In3Cu5O4 (#6) (at 4.5 GPa) was studied in DFT-HSE06, where its calculated Eg (direct) equals 0.272 eV.
HfZrSi2O8 (#119) (ε_biax = -2% in the (110) plane) was studied in DFT-PBEsol, where its atomic volume equals 11 Å³/atom.